Crystal	Space group	Method	Calculated electronic band gap [eV]
α-calcium zinc phosphate	-	HSE	5.9
In$_2$Mg$_6$Ac	P4/mmm, tetragonal	r²SCAN	0.0
α-zinc pyrovanadate	C2/c, monoclinic	HSE	4.0
MgRaPH	P3m1, trigonal	HSE	2.7